Within r²SCAN+rVV10, UPt3Cs2S6 (space group Fmmm) is found to have a bulk/shear modulus ratio of 2.10, a longitudinal wave velocity of 2.88 km s⁻¹, a transverse speed of sound of 1.55 km s⁻¹, a Debye sound velocity vD of 1.73 km s⁻¹, a ΘD of 174 K and a κL,min of 0.38 W m⁻¹ K⁻¹.
Rh2ErB2C (space group I4/mmm) was studied in r2SCAN, where its electric field gradient Vzz at C equals -2.80 ×10²¹ V/m² and its asymmetry parameter of the electric field gradient at C equals 0.00.
Within r2SCAN, G-phase Ni16Ta6Si7 is found to have an interband ε2 at 3 eV of 14 and an interband ε2 at 5 eV of 8.4.
Mn4AlGeC2 (space group P-6m2) was studied in r2SCAN, where its reflectance at 450 nm equals 48 %, its reflectance at 550 nm equals 54 %, its reflectance at 633 nm equals 59 % and its reflectance at 650 nm equals 58 %.
ZnAu6Cu2 (space group C2/m) was studied in r2SCAN, where its N(EF) including spin-orbit coupling equals 0.25 per eV per atom.
Within r²SCAN+rVV10, InBiSeS2 (space group P2_1/m) is found to have a n(Se 4p) per atom summed over filled states of 4.6, a band center ε_4p − E_VBM of occupied Se states of -1.41 eV, a n(S 3p) per atom summed over filled states of 4.6 and a band center ε_3p − E_VBM of occupied S states of -2.43 eV.
Co2Fe8Si (space group C2/m) was studied in r2SCAN, where its elastic constant C44 equals 128 GPa, its elastic constant C55 equals 116 GPa, its elastic constant C66 equals 135 GPa, its elastic constant C15 equals 41.8 GPa, its elastic constant C25 equals 3.2 GPa and its elastic constant C35 equals -40.4 GPa.
Within r2SCAN, Al3Nb12Ti (space group Pmmm) is found to have an interband ε2 at 0.5 eV of 121, an interband ε2 at 0.75 eV of 70, an interband ε2 at 1 eV of 53, an interband ε2 at 1.25 eV of 46, an interband ε2 at 1.5 eV of 36 and an interband ε2 at 2 eV of 27.